{"compound": "gas-phase DEA reaction e⁻ + AuO → Au + O⁻", "method": "B2GP-PLYP-D3(BJ)//ωB97X-D3(BJ)", "remark": "not checked against measurements; includes a large, rough spin-orbit shift", "thermochemical threshold at 0 K [eV]": 0.67}
{"compound": "the gas-phase dissociative ionization e⁻ + IrCp(CNMe) → IrCp⁺ + CNMe + 2 e⁻", "system": "CNMe: methyl isocyanide", "method": "B2GP-PLYP-D3(BJ)//ωB97X-D3(BJ)", "remark": "not checked against measurements; a ground state's spin is unsure", "thermochemical threshold at 0 K [eV]": 9.45}
{"compound": "gas-phase dissociative electron attachment e⁻ + SiH3Ph → SiH3⁻ + Ph", "method": "r2SCAN-D4//ωB97X-D3(BJ)", "remark": "not checked against measurements", "thermochemical threshold at 0 K [eV]": 2.53}
{"compound": "gas-phase dissociative ionization e⁻ + SnMe3(NMe2) → SnMe2(NMe2) + CH3⁺ + 2 e⁻", "method": "ωB97M-V//ωB97X-D3(BJ)", "remark": "not checked against measurements", "thermochemical threshold at 0 K [eV]": 12.57}
{"compound": "electron-impact cracking of PFBr2 gas to PBr2⁺ + F + 2e⁻", "method": "CCSD(T)//ωB97X-D3(BJ)", "remark": "not checked against measurements", "thermochemical threshold at 0 K [eV]": 13.27}
{"compound": "the gas-phase dissociative electron attachment e⁻ + Ni(CO)(PF3) → Ni(PF3)⁻ + CO", "method": "B2GP-PLYP-D3(BJ)//ωB97X-D3(BJ)", "remark": "not checked against measurements", "thermochemical threshold at 0 K [eV]": 1.07}
{"compound": "reaction TiCl(OH)(g) + e⁻ → TiCl(g) + OH⁺(g) + 2e⁻", "method": "CCSD(T)//ωB97X-D3(BJ)", "remark": "not checked against measurements", "thermochemical threshold at 0 K [eV]": 18.41}
{"compound": "H⁺ fragment ion production via e⁻ + (CF3)2CHOH → (CF3)2COH + H⁺ + 2e⁻ in the gas phase", "system": "parent molecule: hexafluoroisopropanol", "method": "PBE0-D3(BJ)//ωB97X-D3(BJ)", "thermochemical threshold at 0 K [eV]": 17.50}
{"compound": "gas-phase DEA reaction IrF3 + e⁻ → IrF2 + F⁻", "method": "PBE0-D3(BJ)//ωB97X-D3(BJ)", "remark": "not checked against measurements", "thermochemical threshold at 0 K [eV]": -0.14}
{"compound": "electron-impact cracking of VI3 gas to VI2⁺ + I + 2e⁻", "method": "r2SCAN-D4//ωB97X-D3(BJ)", "remark": "not checked against measurements; includes a large, rough spin-orbit shift", "thermochemical threshold at 0 K [eV]": 10.60}
{"compound": "reaction SnCl(NH2)3(g) + e⁻ → Sn(NH2)3⁺(g) + Cl⁻(g) + e⁻", "method": "B2GP-PLYP-D3(BJ)//ωB97X-D3(BJ)", "remark": "not checked against measurements; a structure keeps a stray imaginary mode", "thermochemical threshold at 0 K [eV]": 6.94}
{"compound": "gas-phase dissociative electron attachment e⁻ + CpH → Cp + H⁻", "system": "parent molecule: cyclopentadiene", "method": "CCSD(T)//ωB97X-D3(BJ)", "remark": "not checked against measurements", "thermochemical threshold at 0 K [eV]": 2.76}
{"compound": "the gas-phase dissociative ionization e⁻ + RhCp(CO)(PH3) → RhCp(CO) + PH3⁺ + 2 e⁻", "method": "r2SCAN-D4//ωB97X-D3(BJ)", "remark": "not checked against measurements; a ground state's spin is unsure", "thermochemical threshold at 0 K [eV]": 11.82}
{"compound": "the gas-phase dissociative ionization e⁻ + Ta(NtBu)(OH)3 → Ta(OH)3 + NtBu⁺ (rearranged) + 2 e⁻", "method": "B2GP-PLYP-D3(BJ)//ωB97X-D3(BJ)", "remark": "not checked against measurements", "thermochemical threshold at 0 K [eV]": 12.13}
{"compound": "gas-phase dipolar dissociation e⁻ + YCl3(AsH3) → YCl3⁻ + AsH3⁺ + e⁻", "method": "B2GP-PLYP-D3(BJ)//ωB97X-D3(BJ)", "remark": "not checked against measurements", "thermochemical threshold at 0 K [eV]": 9.00}
{"compound": "gas-phase dissociative electron attachment e⁻ + YCl2(OiPr) → YCl2⁻ + OiPr", "method": "ωB97M-V//ωB97X-D3(BJ)", "remark": "not checked against measurements", "thermochemical threshold at 0 K [eV]": 3.55}